Calculated properties

crystal; space group; case; functional; result
BaCuSi; P63/mmc; -; GGA-PBEsol; theoretical band gap 0.00 eV
Pt2AuZn3; P4/mmm; at 1.5 GPa; r²SCAN; "lattice constant a 2.847 Å; lattice constant c 10.77 Å; density 14.89 g/cm³; mean distance to the nearest neighbour 2.668 Å; shortest distance from Au to its first shell of neighbours 2.794 Å; longest distance from Au to its first shell of neighbours 2.847 Å"